{"compound": "o-hafnia", "space_group": "Pca21", "system": "complex of tantalum at the hafnium position and scandium at the hafnium position, -1 charge state, S = 1/2, symmetry close to C1", "method": "r²SCAN on HSE06 geometries", "remark": "the electron may be partly the host's own", "total spin population on the Hf atoms [electrons]": 0.08, "total spin population on the O atoms [electrons]": 0.23, "total spin population on the Sc atoms [electrons]": 0.00, "total spin population on the Ta atoms [electrons]": 0.68}
{"compound": "HfZrO4", "space_group": "Pc", "system": "N on O's site next to Si on Hf's site, polar orthorhombic phase, Hf and Zr in alternate (001) planes, charge +2, spin 1/2, on the O site with 2 Hf and 2 Zr at a mean 2.19 Å, about C1 symmetry", "method": "r²SCAN on HSE06 geometries", "total spin population on the Hf atoms [electrons]": 0.00, "total spin population on the N atoms [electrons]": 0.68, "total spin population on the O atoms [electrons]": 0.32, "total spin population on the Si atoms [electrons]": 0.00, "total spin population on the Zr atoms [electrons]": 0.00}